Computed values

Co<sub>4</sub>Pt(100) surface in #87 / r2SCAN meta-GGA / surface energy 2.3 J/m2
Cs<sub>2</sub>Rb<sub>3</sub>KTa<sub>2</sub>O<sub>8</sub>(02-21) surface in #146 / r2SCAN meta-GGA / surface energy 0.2 J/m2
ordered Sn<sub>0.125</sub>Ge<sub>0.875</sub>B<sub>3</sub>(010) surface in #8 / r2SCAN meta-GGA / surface energy 1.7 J/m2
LaYTi<sub>2</sub>O<sub>5</sub>S<sub>2</sub>(100) surface in #107 / r2SCAN meta-GGA / surface energy 1.0 J/m2
RuBeSi(110) surface in #107 / r2SCAN meta-GGA / surface energy 2.0 J/m2
MgSnAsP in I212121, (100) surface / r2SCAN+rVV10 / surface energy 0.9 J/m2
HgGa<sub>2</sub>SiP<sub>4</sub>(110) surface in #121 / r2SCAN meta-GGA / surface energy 0.8 J/m2
ZnGa<sub>2</sub>Te<sub>2</sub>Se<sub>2</sub>(011) surface in #5 / r2SCAN+rVV10 / surface energy 0.5 J/m2
Na3BiSe3 in P213, (210) surface / r2SCAN+rVV10 / surface energy 0.5 J/m2
Hg3SeS2 in P42/mnm, (201) surface / r2SCAN+rVV10 / surface energy 0.2 J/m2
LiPd<sub>2</sub>Be<sub>15</sub>(01-12) surface in #156 / r2SCAN meta-GGA / surface energy 2.2 J/m2
Zn<sub>2</sub>AuGaSe<sub>4</sub>(110) surface in #121 / r2SCAN meta-GGA / surface energy 0.3 J/m2
HgZn3Te4 in I-42m, (110) surface / r2SCAN+rVV10 / surface energy 0.4 J/m2
VO(OH) in R3m, (01-15) surface / r2SCAN+rVV10 (remark: may be polar) / surface energy 1.2 J/m2
ZnGeAs<sub>2</sub>(210) surface in #115 / r2SCAN+rVV10 / surface energy 0.8 J/m2
SrHfO3 in Pnma, (001) surface / r2SCAN meta-GGA / surface energy 1.4 J/m2